Q: What does DD-RSH-CAM give for InGa₅As₆ (P31m, #157)?
A: The calculated Eg is 1.07 eV.

Q: What does HSE06 give for hexagonal magnesium boronitride (-1.5% biaxial strain in the (0001) plane)?
A: The calculated Eg (direct) is 2.771 eV, the E_strained − E_unstrained is 4.096 meV atom⁻¹ and the mean in-plane stress (negative in compression) is -3.645 GPa.